Simulation summary

Calculations on Ir₂Ge₅ [#15] with r2SCAN yield a ρ_calc of 10.50 g cm⁻³, an energy relative to the most stable decomposition products of 80 meV per atom, an E_coh per atom of 4.95 eV per atom and a Fermi-level density of states of 0.31 per eV per atom. Calculations on NiO [P42/mmc] (no spin) with r2SCAN yield a ρ_calc of 6.43 g cm⁻³, an E_coh per atom of 4.82 eV per atom and a Fermi-level density of states of 0.302 per eV per atom. In the lab, NiO (Fm-3m) shows a cohesive energy of 219 kcal/mol, or 4.75 eV per atom. In the lab, NiO (NaCl type, Fm-3m) shows a density of 6.8 g/cm³ (pycnometry). Calculations on AgY₃N [#74] with r2SCAN yield a ρ_calc of 5.96 g cm⁻³, an energy relative to the most stable decomposition products of -5 meV per atom, an E_coh per atom of 4.92 eV per atom and a Fermi-level density of states of 0.76 per eV per atom. With HSE06+D3, we obtain for Be₄K₁₇As₈ [#166] (non-spin-polarized) a ρ_calc of 2.37 g cm⁻³. Calculations on NiMg₂Sc [#63] with r2SCAN yield a ρ_calc of 3.33 g cm⁻³, an energy relative to the most stable decomposition products of 66 meV per atom, an E_coh per atom of 3.20 eV per atom and a Fermi-level density of states of 0.69 per eV per atom. With r2SCAN+rVV10, we obtain for In₂Te₂Se [#9] a ρ_calc of 5.52 g cm⁻³, an energy relative to the most stable decomposition products of 11 meV per atom and an E_coh per atom of 3.09 eV per atom. With r2SCAN, we obtain for Nb₂Ba₄O₉ [#176] a ρ_calc of 5.49 g cm⁻³, an energy relative to the most stable decomposition products of -5 meV per atom and an E_coh per atom of 6.23 eV per atom. With r2SCAN+rVV10, we obtain for CuHgInTe3 [C222] a ρ_calc of 6.72 g cm⁻³, an energy relative to the most stable decomposition products of 2 meV per atom and an E_coh per atom of 2.78 eV per atom. With r2SCAN+rVV10, we obtain for BaAs₂O₆ [#15] a ρ_calc of 5.05 g cm⁻³, an energy relative to the most stable decomposition products of 16 meV per atom and an E_coh per atom of 4.79 eV per atom. With r2SCAN, we obtain for Sn₄Ba₄O₁₁ [#38] a ρ_calc of 6.88 g cm⁻³, an energy relative to the most stable decomposition products of 60 meV per atom and an E_coh per atom of 5.10 eV per atom. With r2SCAN+rVV10, we obtain for HfBa₂O₄ [#139] (non-spin-polarized) a ρ_calc of 7.42 g cm⁻³ and an E_coh per atom of 6.71 eV per atom. With B3LYP, we obtain for PtZn₂₄Ca₇O₃₂ [#1] a ρ_calc of 4.94 g cm⁻³ and an energy relative to the most stable decomposition products of 107 meV per atom. Calculations on PtSm₂O₄ [#64] with r2SCAN yield a ρ_calc of 9.43 g cm⁻³ and an energy relative to the most stable decomposition products of 21 meV per atom. Calculations on α-Pt₂Si with LDA yield a ρ_calc of 15.42 g cm⁻³, an energy relative to the most stable decomposition products of -75 meV per atom and a Fermi-level density of states of 0.24 per eV per atom. When it is measured, the density is 16.268 g/cm³ (X-ray). Calculations on Th2AuGa3 [P-6m2] with r2SCAN yield a ρ_calc of 10.55 g cm⁻³, an energy relative to the most stable decomposition products of 59 meV per atom, an E_coh per atom of 4.67 eV per atom and a Fermi-level density of states of 0.91 per eV per atom. With r2SCAN+rVV10, we obtain for Ru₅Ta₃B₂ [#127] a ρ_calc of 13.54 g cm⁻³, an energy relative to the most stable decomposition products of -57 meV per atom, an E_coh per atom of 7.69 eV per atom and a Fermi-level density of states of 0.12 per eV per atom.